Simulation summary

According to hybrid DFT (HSE06), a (100)-oriented surface of orthorhombic BaCoO₃ [Cmcm] (11.4 Å thick film) (remark: doubtful: it includes the strain energy of another functional's geometry) has a γ_surf of 0.61 J/m².
According to DFT-PBEsol, tetragonal Ti₄Rh₈NiPd₃ [I4/mmm] has a D(E) averaged from about 0.4 eV below to about 0.4 eV above EF of 0.842 states/eV per atom and an alloy formation enthalpy from the P4/mmm parent compounds TiRh₂Ni and TiRh₂Pd of 3.128 meV per atom.
According to DFT-PBEsol, a neutral vacancy on the silicon sublattice (V_Si) (6-fold site) in trigonal Fe₂Si₃ [P3̄m1] (simulation box of 30 atoms) has a D(E) averaged from about 0.4 eV below to about 0.4 eV above EF of 0.704 states/eV per atom, a spin polarization P close to the Fermi level of -7.53 % and a largest atomic spin magnetic moment of 0.521 μ_B.
At the DFT-PBEsol level, orthorhombic GdPd₂Ge₂ [Fmmm] shows a total magnetic moment per atom of 1.41 μB per atom.
According to DFT (r2SCAN), magnesium replacing zinc (Mg_Zn) in hexagonal NbIrZn [P6̄2m] (1 out of 9) has a substitutional energy of 0.46 eV.
According to v2-sregTM, delta′-NbN has a D(E) averaged from about 0.4 eV below to about 0.4 eV above EF of 0.313 states/eV per atom.
According to PET-OMAD-S (machine-learned potential), the (100) surface of Ru6Pt [C2/m] (13.3 Å film) has a γ_surf of 2.81 J/m².
According to DFT-PBEsol, orthorhombic Mn₂FeSn [Cmcm] has a theoretical band gap Eg of 0.00 eV.
According to hybrid DFT (HSE06), rhombohedral Ge₂Bi₂STe₄ [R3m] has a theoretical widest DOS gap near the Fermi level EF of 0.919 eV and a theoretical energy separation between the highest filled and lowest empty states of 0.919 eV.
According to DFT-PBEsol, Ga substituting for In in LaNi2In [Pmma] (1 in 8) has a D(E) averaged from about 0.4 eV below to about 0.4 eV above EF of 0.663 states/eV per atom.
According to r2SCAN+SOC, a neutral copper-on-zirconium antisite defect (Cu_Zr) in cubic ZrNi₄Cu [F4̄3m] (simulation box of 24 atoms) has a D(E) averaged from about 0.4 eV below to about 0.4 eV above EF of 0.884 states/eV per atom.
At the DFT (r2SCAN) level, the (11-20) surface of ZrIrAs [P-6m2] (6.5 Å film) shows a mean nearest-neighbour distance of 2.580 Å, a film thickness measured between the outermost atomic centers of 4.802 Å and a minimum atomic pair distance r_min of 2.416 Å.
At the DFT-PBEsol level, a (101̄0)-oriented surface of trigonal PtB [P3̄m1] (15.9 Å thick film) shows a D(E) averaged from about 0.2 eV below to about 0.2 eV above EF of 0.185 states/eV per atom.
According to DFT (r2SCAN), a (010)-oriented surface of orthorhombic BaCu₂P₄ [Fddd] (5.0 Å thick film) has a mean nearest-neighbour distance of 2.370 Å, a film thickness measured between the outermost atomic centers of 3.861 Å and a minimum atomic pair distance r_min of 2.222 Å.
At the DFT-PBEsol level, tetragonal Hf₅MnFe₄ [P4/mmm] (remark: doubtful) shows a spin polarization P close to the Fermi level of -30.03 % and a largest atomic spin magnetic moment of 0.463 μ_B.
According to hybrid DFT (HSE06), tetragonal Mo₂RhNi [P4/mmm] has a theoretical band gap Eg of 0.00 eV.
At the HISS level, phosphorus replacing selenium (P_Se) in monoclinic Y₄CSeS₂ [P2/m] (25% P-doped) shows a D(E) averaged from about 0.4 eV below to about 0.4 eV above EF of 0.225 states/eV per atom.
At the DFT-PBEsol level, a (112̄0)-oriented surface of rhombohedral Cr₂ZnC [R3̄m] (4.2 Å thick film) shows a total magnetic moment per atom of 0.46 μB per atom.
According to hybrid DFT (HSE06), copper replacing gold (Cu_Au) in hexagonal Ta₄AuSiC₂ [P6̄m2] (1 out of 4) has a D(E) averaged from about 0.4 eV below to about 0.4 eV above EF of 0.335 states/eV per atom.
At the hybrid DFT (HSE06) level, trigonal HfSiC₂ [P3m1] shows a theoretical widest DOS gap near the Fermi level EF of 1.423 eV and a theoretical energy separation between the highest filled and lowest empty states of 1.423 eV.
At the BLYP level, Pd2PtB2 [C2] shows a D(E) averaged from about 0.4 eV below to about 0.4 eV above EF of 0.168 states/eV per atom.
At the r2SCAN+SOC level, a (100)-oriented surface of tetragonal YPdAuAg [I4̄m2] (6.2 Å thick film) (remark: doubtful: it includes the strain energy of another functional's geometry) shows a γ_surf of 1.21 J/m².
At the DFT (r2SCAN) level, a neutral selenium-on-tellurium antisite defect (Se_Te) (site 1 of 2) in triclinic Ge₆S₃SeTe₂ [P1] (24-atom supercell, elemental reference states) (remark: doubtful: it includes the strain energy of another functional's geometry) shows an energy of formation of -0.52 eV.
At the DFT-PBEsol level, monoclinic ZrCoZn [P2₁/m] shows a D(E) averaged from about 0.4 eV below to about 0.4 eV above EF of 0.637 states/eV per atom.